Calculated properties

WTe in P63/m was studied in r2SCAN+rVV10, where its volume per atom equals 27.3 A^3/atom.